PBEsol run on tetragonal Cd2CuGaS4 (I-4) finished: calculated minimum direct band gap = 0.592 eV
PBEsol run on monoclinic GaP4Sc3 (Pm) finished: volume per atom = 21.5 Å³ per atom
PBEsol run on tetragonal Al5As2P2Sb (I-4m2) finished: B_0 = 73 GPa
optB88-vdW run on tetragonal AgBa2CCu (P4/mmm) finished: density of states within about 0.2 eV of the Fermi energy = 0.482 states/eV per atom
HISS run on trigonal HgMnS2 (P3m1) finished: net magnetization = 1.25 μB/atom
r2SCAN+SOC run on cubic Cu4InLu (F-43m), +1.2% biaxial strain in the (001) plane finished: density of states within about 0.2 eV of the Fermi energy = 0.104 states/eV per atom, E_strain = 2.638 meV atom⁻¹, ⟨σ_∥⟩ (tension positive) = 2.307 GPa
SevenNet-l3i5 (machine-learned potential) run on cubic AuHfZn2 (F-43m) finished: formation enthalpy = -0.28 eV per atom
rSCAN run on rhombohedral Lu2SbTe (R3m) finished: volume per atom = 28.2 Å³ per atom
PET-OMAD-S (machine-learned potential) run on tetragonal O4SSr (I4_1/amd) finished: B_0 = 66 GPa; vs experiment: O4SSr (celestite, Pnma): bulk modulus = 81.8 GPa (single crystal, 298 K, adiabatic)
MACE-MPA-0+D3(BJ) (machine-learned potential) run on monoclinic BrCa3I2P (Pm) finished: volume per atom = 37.2 Å³ per atom
HISS run on NaLiO (Cmmm) finished: highest Γ-point phonon frequency of the simulation cell = 649.4 cm⁻¹
HSEsol run on monoclinic HgPb3Te6Zn2 (C2/m) finished: calculated E_g = 0.00 eV
r2SCAN run on MgCdO2 (R3m), at 4 GPa finished: cell length a = 3.324 angstrom, c = 16.91 angstrom, mass density = 5.194 g/cm³, average nearest-neighbor distance ⟨d_NN⟩ = 2.000 angstrom, d_min(Mg–first shell) = 1.923 angstrom, longest Mg–neighbour distance in the first coordination sphere = 2.004 angstrom
r2SCAN+SOC run on orthorhombic RuTa3 (Immm) finished: volume per atom = 16.7 Å³ per atom
PBEsol run on GaAl2N3 (Imm2), -1% biaxial strain in the (001) plane finished: lowest optical-branch frequency at the BZ center (negative for an imaginary mode) = 207.2 cm⁻¹, mean κ_lat (T = 300 K) = 112.4 W/(m K), average lattice thermal conductivity of the isotopically pure crystal at room temperature = 118.0 W/(m K)
MS-B86bl run on ScAgGa (Imm2) finished: density of states within about 0.4 eV of the Fermi energy = 0.546 states/eV per atom
BLYP run on černýite (CdCu2S4Sn) finished: volume per atom = 23.7 Å³ per atom
AM05 run on Pd4ZnCuAl2 (Cmmm) finished: volume per atom = 13.6 Å³ per atom
G0W0+BSE run on tetragonal BGeLiO4 (I-4), on the lattice of LiBSiO4 finished: E_b (lowest direct exciton) = 0.952 eV, energy of the lowest optically active exciton = 8.125 eV, refractive index at 589 nm including excitonic effects = 1.680; vs experiment: unstrained BGeLiO4 (I-4): refractive index = 1.6857 (at 589 nm, middle principal value)
MACE-MPA-0 (machine-learned potential) run on cubic Bi3CdN (Pm-3m) (remark: without LO-TO splitting) finished: ω_max(Γ) = 70 cm⁻¹
HSE06 run on monoclinic Co3NiRh2 (C2/m), +2% uniaxial strain along [001] finished: volume per atom = 12.9 Å³ per atom
OFR2 run on β-Ag2CdI4 (I-42m), +2.4% biaxial strain in the (100) plane finished: E_strain = 1.596 meV atom⁻¹, ⟨σ_∥⟩ (tension positive) = 0.317 GPa
HSE06 run on Ni3C (R-3c), +2.4% biaxial strain in the (0001) plane (remark: without LO-TO splitting) finished: ω_max(Γ) = 690 cm⁻¹
r2SCAN run on Cs3AgBr2 (I4/mmm) finished: formation enthalpy = -1.35 eV per atom